{"formula": "MgTi4S8", "sg": "C2/m", "xc": "DFT-r2SCAN", "stiffness coefficient c11 [GPa]": 152, "stiffness coefficient c12 [GPa]": 35.2, "stiffness coefficient c13 [GPa]": 21.9, "stiffness coefficient c22 [GPa]": 150, "stiffness coefficient c23 [GPa]": 23.0, "stiffness coefficient c33 [GPa]": 73.8}